{"formula": "α-quartz SiO2", "case": "carbon–phosphorus defect pair (C_{Si}–P_{Si}), charge +1, C1 symmetry", "xc": "RPBE at r²SCAN's lattice", "average distance between the defect C atom and 3 neighboring O atoms [Å]": 1.294, "shortest P–O bond length at the defect [Å]": 1.478}